Simulation summary

We ran r2SCAN+rVV10 on polar orthorhombic (Pca21) ZrO2 with Sc on 12.5% of the cation sites and compensating vacancies on 3.12% of the O sites (film orientation (001), biaxial strain 0%, one Zr28Sc4O62 SQS, switching path: uniform, via Pbcm, oxygen through the cation planes) and found that its volume per cation site (at the transition state) is 33.32 Å³ and its calculated band gap (at the transition state) is 3.6 eV.
We ran LAK on r2SCAN geometries on InGaZnO4 (R3m) with Sc on 11.1% of the Zn sites (1.4×10²¹ cm⁻³) (crystal with Ga and Zn in separate layers, periodic array of neutral dopants, at the undoped r2SCAN lattice, no spin-orbit coupling) (remark: not checked against measurements) and found that its Fermi level above the conduction band edge (undoped host with as many electrons in rigid bands) is 1.309 eV and its density of states at the Fermi level (undoped host with as many electrons in rigid bands) is 2.1e+21 per eV per cm³.
We ran DD-r2SCAN on an In–C defect pair (In_{Hf}–C_{O}) in monoclinic HfO2 (P2_1/c) (ground-state structure at each charge state q) (remark: the supercell may bias an open shell's anisotropy; not checked against measurements) and found that its lowest principal value of the elastic dipole (positive if it expands the crystal) (charge 0) is 3.3 eV, its middle principal value of the elastic dipole (positive if it expands the crystal) (charge 0) is 8.1 eV and its highest principal value of the elastic dipole (positive if it expands the crystal) (charge 0) is 19.1 eV.
We ran RPBE//r2SCAN+rVV10 on the etch step H2O2(g) → H2O (near the surface, with no covalent bond to it) + O (on the site's neighbour Si and a further Si), with the surface's Si-Si and As-Si parted (the first reaction of H2O2 near the Si-Si back bond of (*Si)2(*SiH)SiH; doped with As; As in place of a subsurface Si, two bonds from the site) on Si(100)-(2×1), with one H on each dimer atom (1.18 nm² cell) (remark: r2SCAN+rVV10 missed its lab check on barriers; a state is metallic, and so sensitive to the k-mesh; another bond may react more easily; for very heavy doping, and the dopant's effect is uncertain by about 0.1 eV) and found that its activation barrier (from the adsorbed state) is 0.16 eV, its transition-state energy (relative to the separated reactants) is 0.30 eV, its reverse barrier is 3.86 eV and its overall barrier (largest rise from any state to a later one) is 0.30 eV.